DFT results

optB86b-vdW run on bilayer of GaSe-type Ga2SeTe (Te-Ga-Ga-Se from the bottom) on GaSe-type Ga2SeTe (Se-Ga-Ga-Te from the bottom) in AbbA AbbA stacking, atomic planes listed from the bottom, A/B/C for anions and a/b/c for cations (remark: not checked against measurements; sensitive to the choice of valence shells) finished: total energy relative to the AbbA BccB-stacked bilayer = 81.36 meV per unit cell, van der Waals gap (distance between facing atomic planes) = 4.177 Å